Calculated properties

Si(110) slab with H atoms on the remaining surface sites, band of the Ge-Si stretch of SiH3 bonded to Ge (mixed with the motion of the slab's own bonds; one mode per cell) at the reacting site after the step SiH4(g) → SiH3* + H* (at two bonded surface atoms (bare Ge and bare Ge)), 1.3 nm² cell by GGA-PBEsol (remark: not checked against measurements; the product may have lower forms; rough, from few k-points) => infrared intensity per cell, sum of the two in-plane polarizations 0.3 km/mol